Calculated properties

1. tetragonal TiSrO3, point defect Ru_Ti, charge 0, spin 1, about C1 symmetry, nucleus: Sr with 12 O at 2.65 to 2.87 Å, 3.39 Å from the atom with the most spin: DD-PBE0 on HSE06 geometries (remark: some of the distortion may be the host's own; the sign means little, as η is near 1) quadrupole coupling eQVzz/h of ⁸⁷Sr 2.84 MHz